Calculated properties

r²SCAN run on La2Zn3Ge in Pmm2 finished: elastic tensor component C44 = 43.2 GPa, elastic tensor component C55 = 34.4 GPa, elastic tensor component C66 = 35.8 GPa
HSE run on BeSb2O6 in P42/mnm finished: calculated minimum direct energy gap = 3.46 eV, bandgap calculated with spin–orbit coupling (SOC) = 3.47 eV, calculated minimum direct band gap with spin-orbit coupling = 3.47 eV
r²SCAN run on YMgZr2N in P4/mmm finished: 400–700 nm absorption cross section per volume of a sphere in water in the small-particle limit = 16 μm²/μm³, 700–1350 nm absorption cross section per volume of a sphere in water in the small-particle limit = 6.5 μm²/μm³
r2SCAN+rVV10 shifted to the HSE06 gap run on C10H10Br2CdN2 in Pnnm finished: direct absorption onset at α = 1 μm⁻¹ = 4.43 eV, calculated E_onset − Eg = 0.45 eV, direct absorption onset at α = 10 μm⁻¹ = 5.20 eV, α_dir(589 nm) = 0.00 per μm, η_max of an ideal 0.5 μm thick solar cell (direct transitions only) = 0.0 %
r2SCAN+rVV10 shifted to the HSE06 gap run on C9H8O4S in P-1 finished: refractive index at 589 nm at 50° to the c axis = 1.58, real part of the refractive index at 589 nm with the electric field 24° off the b axis = 1.98, index of refraction at 589 nm along a principal axis tilted 52° from a = 2.03
r²SCAN run on Gd2Ti2O7 pyrochlore finished: energy separation to the next valence band of the same spin = 0.00 eV
r²SCAN run on ordered Mg1.5Zn0.5Au in Cmmm finished: ΔHf = -0.45 eV atom⁻¹
r2SCAN+U run on ErMn2O5 in Pbam finished: elastic tensor component C44 = 103 GPa, elastic tensor component C55 = 91.3 GPa, elastic tensor component C66 = 83.7 GPa
r2SCAN+U run on TiVO4 in P1 finished: fully spin-polarised energy range at the top of the valence band = 1.46 eV, conduction band edge splitting ΔEc between spin channels = 0.48 eV
r2SCAN+U run on SnWF5 in C2/c finished: ΔHf = -2.44 eV atom⁻¹
r²SCAN run on Cr2NiB2 in Immm finished: electron effective mass for density of states calculations = 4.0 mₑ, conduction band effective density of states Nc at room temperature = 2e+20 cm^-3, E(next same-spin CB) − E(lowest CB) = 0.88 eV, hole effective mass mp* = 2.2 mₑ, effective hole mass for density of states calculations = 5.2 mₑ, NV (300 K) = 3e+20 cm^-3
r2SCAN+rVV10 run on Tl5SbSe4 in C2/m finished: electron effective mass at 11° from the normal to the bc plane = 0.17 mₑ, me* along b = 0.25 mₑ, effective electron mass at 11° to the c direction = 0.42 mₑ
r²SCAN run on La3FeAl3Ge2 in P-62m finished: g(EF) = 0.18 per eV per atom
r²SCAN run on CrMnPt2 in Pmmm finished: number of electrons in occupied 3d states per Cr atom = 4.9, DOS-weighted average of E − EF over occupied Cr 3d states = -2.03 eV, number of electrons in occupied 3d states per Mn atom = 5.5, DOS-weighted average of E − EF over occupied Mn 3d states = -3.19 eV, number of electrons in occupied 5d states per Pt atom = 9.0, DOS-weighted average of E − EF over occupied Pt 5d states = -3.70 eV
r²SCAN run on AgAuV2S4 in P-3m1 finished: bulk/shear modulus ratio = 1.94, longitudinal sound velocity = 4.56 km s⁻¹, shear wave velocity = 2.52 km s⁻¹, mean sound speed = 2.81 km s⁻¹, TD = 323 K, lower limit of lattice thermal conductivity = 0.80 W/m-K
r2SCAN shifted to the HSE06 gap + SOC run on Rb2AgBiCl6 in I4/m finished: direct absorption onset at α = 1 μm⁻¹ = 2.93 eV, calculated E_onset − Eg = 0.37 eV, direct absorption onset at α = 10 μm⁻¹ = 3.06 eV, α_dir(589 nm) = 0.00 per μm, η_max of an ideal 0.5 μm thick solar cell (direct transitions only) = 4.6 %